First-principles data

crystal & symmetry & case & theory & remark & result \\
\hline
monoclinic Na10CuAgAs4 & P2/m & - & MN12-L & - & hole effective mass (harmonic mean over directions) 0.704 mₑ \\
monoclinic Cd2HgO3 & Cc & - & PBEsol+D3 & - & electron effective mass m* 1.37 mₑ \\
monoclinic Co2Pd3Ni3 & Cm & neutral Ni-on-Pd antisite (next to 4 Co, 5 Ni and 3 Pd), 24-atom cell & r²SCAN & - & DOS within ~0.4 eV of EF 1.022 states/eV per atom; spin polarisation near the Fermi level -71.59 %; cell spin magnetic moment 22.07 μB; maximum site-projected spin moment 2.137 μB \\
trigonal CaInAlF6 & P312 & Cu-for-Ca substitution, 1 in 6 & SevenNet-l3i5 (machine-learned potential) & - & energy of substitution 6.71 eV \\
NbPtSeSTe2 & - & atomically thin sheet & WC & doubtful & E_vac − EF 4.53 eV \\
hexagonal TaW2MoSe8 & P-6m2 & neutral W vacancy, 36-atom cell & r2SCAN+rVV10 & - & average outward displacement of the defect's nearest neighbors 0.032 angstrom; maximum host-atom displacement 0.066 angstrom \\
TiO & P-62m & Ce substituting for Ti (6-fold site), 5.56% Ce & r²SCAN & doubtful: the average over energy may be far from the value at the Fermi level itself, and can even change the other way & DOS within ~0.4 eV of EF 0.324 states/eV per atom \\
cubic LiSr4Fe3O12 & Im-3m & neutral Sr vacancy, 40-atom cell, from the pure elements & GGA-PBEsol & - & defect formation enthalpy ΔHf 9.16 eV \\